Calculated properties

ZnTe (zinc telluride), iridium substituting for zinc (Ir_Zn) by HSE06 → Ir–Te nearest-neighbour bond length for charge +1 2.55 Å, off-center displacement of Ir (charge state +1) 0.28 Å, Ir–Te nearest-neighbour bond length for charge 0 2.61 Å, off-center displacement of Ir (charge state 0) 0.04 Å, Ir–Te nearest-neighbour bond length for charge -1 2.56 Å, off-center displacement of Ir (charge state -1) 0.26 Å